Calculated properties

orthorhombic LuFeO3 in Pnma, (100) surface, 5.5 Å film by HSE12s -> magnetic moment 1.00 μB/atom
MgZn3O4 in I4/mmm, (100) surface, 8.5 Å film by rigid-ion Morse (force field) -> surface energy 1.03 J/m2
(101)-oriented Ir<sub>3</sub>Ge surface in I4/mcm, 8.8 Å film by TM (remark: doubtful: it includes the strain energy of another functional's geometry) -> surface energy 2.50 J/m2
Sr<sub>6</sub>TiO<sub>8</sub> in Fm-3m, point defect K<sub>Sr</sub>, 1 in 12 by MACE-MPA-0 (machine-learned potential) -> substitution energy 3.07 eV
RuNiGe<sub>4</sub> in I4/mcm by r2SCAN -> formation energy -0.09 eV/atom
GeSi<sub>5</sub> in P2 by HISS -> calculated widest gap near the Fermi level 1.283 eV, calculated gap between filled and empty levels 1.283 eV
(001)-oriented NiB surface in Cmcm, 5.9 Å film by SevenNet-l3i5 (machine-learned potential) -> surface energy 2.20 J/m2
Sc6InGa in P4/mmm by HISS -> density of states within about 0.4 eV of the Fermi level 1.119 states/eV per atom
Al3PAsSb in P3m1, neutral As vacancy (site 2 of 2), 48-atom cell, from the pure elements by BEEF-vdW (remark: doubtful) -> formation energy 3.50 eV
Ti3WRu4 in R-3m, (11-20) surface, 10.8 Å film by r2SCAN -> calculated band gap 0.00 eV
(100)-oriented CaAu<sub>2</sub>Al surface in Pnma, 3.7 Å film by vdW-DF2 (remark: doubtful: it includes the strain energy of another functional's geometry) -> surface energy 0.64 J/m2
(010)-oriented BeHg<sub>4</sub>Te<sub>5</sub> surface in Cm, 4.5 Å film by r2SCAN+D4 -> electron affinity 3.55 eV